DFT results

Y5Te (P4/mmm), Br at the Te position (Br_{Te}), on 1 of 4 sublattice sites
functional: OFR2
energy of substitution: 0.7 eV

NiSe2V2O10 (P-1)
functional: HSE12s
calculated widest DOS gap near the Fermi level EF: 3.104 eV
calculated gap between the highest occupied and lowest unoccupied levels: 3.104 eV
largest on-site spin moment: 1.780 μB